Simulation summary

CeNi (#221) by HSEsol+SOC => average volume per atom 18.6 A^3/atom
MnNiSn (#216) by PBEsol+DMFT => maximum long-time d-shell magnetic moment in the paramagnetic phase 3.471 μ_B, instantaneous d-shell moment (maximum over sites) 3.644 μ_B
Sn5SiGe6 (#156) by r2SCAN meta-GGA => formation enthalpy 0.07 eV/atom
Cu7AgIn (#44) by MACE-MPA-0 (machine-learned potential) => formation enthalpy 0.05 eV/atom